{"compound": "zinc-blende GaP", "space_group": "F-43m", "system": "Mg on Ga's site next to a vacancy of P, charge -3, spin 1/2, about Cs symmetry, nucleus: P with 4 Ga at 2.33 to 2.43 Å, 2.43 Å from the atom with the most spin, mean of 2 alike", "method": "PBEsol on HSE06 geometries", "remark": "the isotropic part lacks core polarization; in a test radical the isotropic part was over 25% off the all-electron value", "isotropic ³¹P hyperfine coupling a [MHz]": 62.4, "axial ³¹P hyperfine coupling b (A∥ = a + 2b) [MHz]": 7.16}